Task: estimate the r²SCAN+rVV10 result for an In atom (in CH3In; bonded to C, and to C and Si of the surface) of reacted InMe3 (split into CH3In (on C and Si), CH3 (on Si) and CH3 (on C)) on 4H-SiC (11-20), clean (adsorbed at a surface density of 0.93 × 10¹⁴ per cm²) (remark: other products may be lower).
Answer: bonded In–C distance 2.15 angstrom, d(In–C_surf) 2.48 angstrom, d(In–Si_surf) 2.59 angstrom and Δz above the uppermost heavy atom of the adsorbate-free surface 1.6 angstrom